[DFT (r2SCAN)] Y2MgNSe2F in P-1: formation energy = -2.36 eV/atom
[DFT-LDA] ScHf6Zr3N12 (10-1) surface in P2/m: surface energy = 1.99 J/m2
[the study of a defect (r2SCAN, against HSE06's band edges, with one trapped carrier's self-interaction removed)] silicon dicarbodiimide in Pn-3m, B-on-C substitution (BC): defect's formation energy in mid-gap, under the growth that favours it = 1.74 eV
[DFT (r2SCAN)] BaRhSi in P4/nmm: shear modulus = 21 GPa, Young's modulus = 52 GPa
[DFT (r2SCAN)] BaPd5 (11-21) surface in P6/mmm: work function = 3.92 eV
[DFT (r2SCAN)] NaIn2AlF6 in Fm-3m: density = 4.57 g/cm³, energy above competing phases = 49 meV/atom, cohesive energy = 4.34 eV/atom
[DFT (r2SCAN)] half-Heusler ZrIrAs in F-43m, elements: As and Ir: energy of the cheapest swap of As and Ir = 5.78 eV
[r2SCAN+U] Sr8Ti7O20(O2)2 in P-1: shear modulus = 88 GPa, Young's modulus = 221 GPa
[DFT (r2SCAN)] LuGaO3 in R3c: magnetic moment = 0.00 μB/atom
[DFT (r2SCAN)] AgCu2TaTe4 (001) surface in P-42m: surface energy = 0.34 J/m2
[r2SCAN+rVV10, without spin-orbit coupling, over all directions] SiBAsO6 in C2: electron effective mass = 0.73 m_e
[DFT (r2SCAN)] LiMg6InS8 in Fm-3m: shear modulus = 52 GPa, Young's modulus = 127 GPa